Computed values

According to DFT (r2SCAN), CaMn2Sb2 (P-3m1) has an energy release (−ΔE) on reactive uptake of N$_2$ of 1.64 eV per molecule and a gravimetric N$_2$ uptake in the first step of 2.4 %. According to r2SCAN+rVV10, the erbium palladium antimonide ErPdSb (P6$_3$mc, no. 186) has an energy release (−ΔE) on reactive uptake of N$_2$ of 2.86 eV per molecule. At the r2SCAN+rVV10 level, the calcium zinc antimonide CaZn$_2$Sb$_2$ (P$\bar{3}$m1, no. 164) shows an energy release (−ΔE) on reactive uptake of N$_2$ of 0.23 eV per molecule. At the DFT (r2SCAN) level, the lanthanum platinum antimonide LaPtSb (P6$_3$/mmc, no. 194) shows an energy release (−ΔE) on reactive uptake of N$_2$ of 0.65 eV per molecule and a gravimetric N$_2$ uptake in the first step of 3.1 %. At the DFT (r2SCAN) level, half-Heusler yttrium platinum bismuthide shows an energy release (−ΔE) on reactive uptake of N$_2$ of 2.11 eV per molecule and a gravimetric N$_2$ uptake in the first step of 2.4 %. At the DFT (r2SCAN) level, the titanium niobium phosphide Ti$_5$Nb$_4$P (Cmcm, no. 63) (species: N2) shows an energy release (−ΔE) on reactive uptake of N$_2$ of 8.75 eV per molecule and a gravimetric N$_2$ uptake in the first step of 2.2 %. At the DFT (r2SCAN) level, the gadolinium platinum germanide GdPt$_2$Ge$_2$ (P2$_1$/c, no. 14) shows an energy release (−ΔE) on reactive uptake of N$_2$ of 1.40 eV per molecule and a gravimetric N$_2$ uptake in the first step of 2.0 %.